low-density amorphous InGaZnO4 (5.24 g/cm³), O atom (bonded to 2 Ga and 1 Zn; 3.85 Å from the defect) at interstitial H (charge +1; as a hydroxyl; nearest metals Ga at 2.4 Å, Ga at 2.5 Å, Zn at 2.9 Å, Zn at 3.1 Å and Ga at 3.2 Å)
functional: r2SCAN
remark: such values missed their lab check; a learned potential made the glass
quadrupole coupling C_Q of ¹⁷O: 4.88 MHz
field-gradient asymmetry η: 0.59

In-Ga-Zn oxide (amorphous, 2:1:1 metal atomic ratio), O atom (bonded to 3 In and 1 Zn; to 3 In without the defect; 3.37 Å from the defect) at interstitial H (charge -1; as a hydroxyl; nearest metals In at 2.5 Å, In at 2.7 Å, Zn at 2.7 Å, In at 2.8 Å and Ga at 3.0 Å)
functional: LAK on r²SCAN geometries
remark: such values missed their lab check; a learned potential made the glass; metals trap two of the electrons, and in HSE06 such forms are almost never as stable as charge +1; includes a lasting rearrangement of the glass
quadrupole coupling C_Q of ¹⁷O: -2.37 MHz

In-Ga-Zn oxide (amorphous, 1:1:2 metal atomic ratio), O atom (bonded to 1 In, 1 Ga and 2 Zn at 1.82 to 2.24 Å), quenched sample no. 4, free of defects
functional: LAK on r²SCAN geometries
remark: such values missed their lab check; a learned potential made the glass
quadrupole coupling C_Q of ¹⁷O: 3.13 MHz

In-Ga-Zn oxide (amorphous, 4:1:1 metal atomic ratio), O atom (bonded to 2 In and 1 Ga at 1.85 to 2.19 Å), quenched sample no. 2, free of defects
functional: HSE06 on r²SCAN geometries
remark: such values missed their lab check; a learned potential made the glass
quadrupole coupling C_Q of ¹⁷O: 4.81 MHz

In-Ga-Zn oxide (amorphous, 1:1:4 metal atomic ratio), O atom (bonded to 1 In, 1 Ga and 2 Zn at 1.81 to 2.44 Å), quenched sample no. 3, free of defects
functional: HSE06 on r²SCAN geometries
remark: such values missed their lab check; a learned potential made the glass
quadrupole coupling C_Q of ¹⁷O: 3.97 MHz

In-Ga-Zn oxide (amorphous, 1:3:2 metal atomic ratio), O atom (bonded to 1 In and 3 Zn at 2.02 to 2.10 Å), quenched sample no. 4, free of defects
functional: HSE06 on r²SCAN geometries
remark: such values missed their lab check; a learned potential made the glass
quadrupole coupling C_Q of ¹⁷O: -2.04 MHz

In-Ga-Zn oxide (amorphous, 5:1:3 metal atomic ratio), O atom (bonded to 3 In and 1 Zn; 3.86 Å from the defect) at interstitial H (charge -1; as H on metal; nearest metals In at 1.9 Å, In at 2.1 Å, Ga at 2.2 Å, Zn at 3.0 Å and Zn at 3.1 Å)
functional: LAK on r²SCAN geometries
remark: such values missed their lab check; a learned potential made the glass; usually not the lowest form at this charge
quadrupole coupling C_Q of ¹⁷O: -2.56 MHz

In-Ga-Zn oxide (amorphous, 3:1:2 metal atomic ratio), O atom (bonded to 1 In, 1 Ga and 1 Zn at 1.81 to 2.17 Å) (the lower in coupling of 2 such), quenched sample no. 7, free of defects
functional: r2SCAN
remark: such values missed their lab check; a learned potential made the glass
quadrupole coupling C_Q of ¹⁷O: 4.40 MHz
field-gradient asymmetry η: 0.59

amorphous In-Ga-Zn oxide (In:Ga:Zn = 1:3:6), O atom (bonded to 1 In, 1 Ga and 1 Zn; 3.07 Å from the defect) at an O vacancy holding two H (charge +2; as one H on metal and a hydroxyl; the missing O was bonded to 1 In, 1 Ga and 2 Zn; nearest metals Ga at 1.9 Å, Zn at 2.0 Å, Zn at 2.2 Å, In at 3.1 Å and Ga at 3.5 Å)
functional: LAK on r²SCAN geometries
remark: such values missed their lab check; a learned potential made the glass
quadrupole coupling C_Q of ¹⁷O: 4.09 MHz

a-InZnO (In:Zn = 1:1), O atom (bonded to 2 In and 2 Zn; 2.47 Å from the defect) (the higher in coupling of 2 such) at interstitial H (charge -1; as H on metal; nearest metals Zn at 1.7 Å, Zn at 1.8 Å, In at 2.8 Å, Zn at 2.9 Å and Zn at 3.1 Å)
functional: r2SCAN
remark: such values missed their lab check; a learned potential made the glass; usually not the lowest form at this charge
quadrupole coupling C_Q of ¹⁷O: 3.59 MHz
field-gradient asymmetry η: 0.13

In-Ga-Zn oxide (amorphous, 2:1:3 metal atomic ratio), O atom (bonded to 1 In, 1 Ga and 1 Zn; 3.79 Å from the defect) at interstitial H (charge +1; as a hydroxyl; nearest metals Zn at 2.4 Å, Zn at 2.4 Å, In at 2.7 Å, In at 2.8 Å and In at 2.8 Å)
functional: r2SCAN
remark: such values missed their lab check; a learned potential made the glass
quadrupole coupling C_Q of ¹⁷O: 4.96 MHz
field-gradient asymmetry η: 0.54

a-InGaO (In:Ga = 1:1), O atom (bonded to 3 In; 3.87 Å from the defect) at interstitial H (charge -1; as a hydroxyl; nearest metals Ga at 2.4 Å, In at 2.6 Å, In at 2.7 Å, Ga at 2.8 Å and Ga at 2.9 Å)
functional: LAK on r²SCAN geometries
remark: such values missed their lab check; a learned potential made the glass; the structure isn't a minimum in HSE06; metals trap two of the electrons, and in HSE06 such forms are almost never as stable as charge +1; includes a lasting rearrangement of the glass; the sign means little, as η is near 1
quadrupole coupling C_Q of ¹⁷O: -4.43 MHz

In-Ga-Zn oxide (amorphous, 1:4:1 metal atomic ratio), O atom (bonded to 1 In, 1 Ga and 1 Zn; to 1 In, 1 Ga and 2 Zn without the defect; 3.25 Å from the defect) at interstitial H (charge -1; as a hydroxyl; nearest metals Ga at 2.4 Å, Zn at 2.6 Å, In at 2.8 Å, In at 2.9 Å and Ga at 3.2 Å)
functional: LAK on r²SCAN geometries
remark: such values missed their lab check; a learned potential made the glass; metals trap two of the electrons, and in HSE06 such forms are almost never as stable as charge +1
quadrupole coupling C_Q of ¹⁷O: 4.66 MHz

amorphous In-Ga-Zn oxide (In:Ga:Zn = 4:2:3), O atom (bonded to 2 In, 1 Ga and 1 Zn at 1.90 to 2.17 Å), defect-free, quenched sample 1
functional: HSE06 on r²SCAN geometries
remark: such values missed their lab check; a learned potential made the glass
quadrupole coupling C_Q of ¹⁷O: 1.78 MHz

In-Ga-Zn oxide (amorphous, 2:2:1 metal atomic ratio), O atom (bonded to 1 In, 2 Ga and 1 Zn; 3.24 Å from the defect) at interstitial H (charge -1; as H on metal; nearest metals In at 1.9 Å, In at 2.0 Å, In at 2.8 Å, In at 3.1 Å and In at 3.4 Å)
functional: LAK on r²SCAN geometries
remark: such values missed their lab check; a learned potential made the glass; usually not the lowest form at this charge
quadrupole coupling C_Q of ¹⁷O: 1.18 MHz

a-InGaO (In:Ga = 3:1), O atom (bonded to 3 In and 1 Ga; 2.73 Å from the defect) at an O vacancy holding one H (charge -1; as H on metal; the missing O was bonded to 3 In and 1 Ga; nearest metals In at 2.1 Å, Ga at 2.2 Å, In at 2.5 Å, In at 2.7 Å and In at 3.7 Å)
functional: r2SCAN
remark: such values missed their lab check; a learned potential made the glass; it may ionize in a larger cell; metals trap two of the electrons, and in HSE06 such forms are almost never as stable as charge +1
quadrupole coupling C_Q of ¹⁷O: 0.97 MHz
field-gradient asymmetry η: 0.22

amorphous Ga-Zn oxide (Ga:Zn = 5:1), O atom (bonded to 3 Ga; 3.01 Å from the defect) at an O vacancy (charge 0; the missing O was bonded to 3 Ga; nearest metals Ga at 1.5 Å, Ga at 1.9 Å, Ga at 2.5 Å, Ga at 3.1 Å and Ga at 3.5 Å)
functional: LAK on r²SCAN geometries
remark: such values missed their lab check; a learned potential made the glass
quadrupole coupling C_Q of ¹⁷O: 5.35 MHz

a-InGaO (In:Ga = 2:1), O atom (bonded to 3 In and 1 Ga; 3.02 Å from the defect) at an O vacancy holding two H (charge 0; as two H on metals; the missing O was bonded to 4 In; nearest metals In at 2.1 Å, In at 2.2 Å, In at 2.6 Å, In at 2.6 Å and In at 3.5 Å)
functional: LAK on r²SCAN geometries
remark: such values missed their lab check; a learned potential made the glass
quadrupole coupling C_Q of ¹⁷O: -3.65 MHz

a-InZnO (In:Zn = 1:2), O atom (bonded to 1 In and 3 Zn; 3.23 Å from the defect) at an O vacancy (charge 0; the missing O was bonded to 1 In and 3 Zn; nearest metals In at 1.3 Å, Zn at 1.7 Å, Zn at 2.4 Å, Zn at 2.6 Å and Zn at 3.5 Å)
functional: LAK on r²SCAN geometries
remark: such values missed their lab check; a learned potential made the glass
quadrupole coupling C_Q of ¹⁷O: -2.88 MHz

amorphous In-Ga oxide (In:Ga = 1:2), O atom (bonded to 2 In and 1 Ga; 3.93 Å from the defect) at an O vacancy (charge 0; the missing O was bonded to 2 In and 2 Ga; nearest metals Ga at 1.8 Å, In at 1.8 Å, Ga at 2.2 Å, In at 2.8 Å and Ga at 3.5 Å)
functional: LAK on r²SCAN geometries
remark: such values missed their lab check; a learned potential made the glass; includes a lasting rearrangement of the glass
quadrupole coupling C_Q of ¹⁷O: 5.53 MHz

a-GaZnO (Ga:Zn = 1:5), O atom (bonded to 3 Zn; 2.53 Å from the defect) at interstitial H (charge -1; as H on metal; nearest metals Zn at 1.6 Å, Zn at 1.7 Å, Zn at 3.2 Å, Zn at 3.2 Å and Zn at 3.2 Å)
functional: HSE06 on r²SCAN geometries
remark: such values missed their lab check; a learned potential made the glass; usually not the lowest form at this charge
quadrupole coupling C_Q of ¹⁷O: 4.25 MHz

amorphous In2O3, O atom (bonded to 4 In; 2.79 Å from the defect) at interstitial H (charge -1; as a hydroxyl; nearest metals In at 2.6 Å, In at 2.7 Å, In at 3.0 Å, In at 3.1 Å and In at 3.2 Å)
functional: HSE06 on r²SCAN geometries
remark: such values missed their lab check; a learned potential made the glass; it may ionize in a larger cell; metals trap two of the electrons, and in HSE06 such forms are almost never as stable as charge +1; includes a lasting rearrangement of the glass
quadrupole coupling C_Q of ¹⁷O: 1.94 MHz

a-GaZnO (Ga:Zn = 2:1), O atom (bonded to 2 Ga and 1 Zn; 3.53 Å from the defect) at interstitial H (charge -1; as H on metal; nearest metals Ga at 1.6 Å, Ga at 2.1 Å, Ga at 2.9 Å, Zn at 3.1 Å and Zn at 3.2 Å)
functional: LAK on r²SCAN geometries
remark: such values missed their lab check; a learned potential made the glass; usually not the lowest form at this charge; includes a lasting rearrangement of the glass
quadrupole coupling C_Q of ¹⁷O: 3.55 MHz